First-principles data

- rock-salt NaI, (110) face, 6.8 Å film: PET-OMat-S+D3(BJ) (machine-learned potential) specific surface energy 0.34 J/m^2
- ZrCo<sub>2</sub>Si<sub>2</sub> [#139], (100) face, 3.7 Å film: PW91 (remark: doubtful: it includes the strain energy of another functional's geometry) specific surface energy 2.33 J/m^2
- TiWO<sub>4</sub> [#14], (001) face, 9.8 Å film: DFT-PBEsol specific surface energy 0.96 J/m^2
- TaHfC<sub>2</sub> [#123], (110) face, 4.5 Å film: DFT (LDA) specific surface energy 2.31 J/m^2
- CaF<sub>2</sub> [#62], (010) face, 3.6 Å film: SevenNet-0+D3(BJ) (machine-learned potential) specific surface energy 0.57 J/m^2; vs observed: CaF2 (phase not stated): surface energy = 0.45 J/m² (78 K)
- SnPbSSe [#160], (11-20) face, 10.5 Å film: rVV10 (remark: doubtful: it includes the strain energy of another functional's geometry) specific surface energy 0.54 J/m^2
- WN [#186], (10-10) face, 7.6 Å film: PET-MAD-S 1.6 (machine-learned potential) specific surface energy 1.31 J/m^2
- GaNbO4 [C2/m], (001) surface, 6.3 Å film: CHGNet 0.3.0 (machine-learned potential) specific surface energy 0.38 J/m^2